Compound & Case & Functional & Electron affinity (EA) [eV] \\
\hline
ordered Bi2S1.5Te1.5 & 2D slab & LDA & 5.2 \\
HfNCl & Zr substituting for Hf in a sheet, 1 in 8 & PBE & 4.4 \\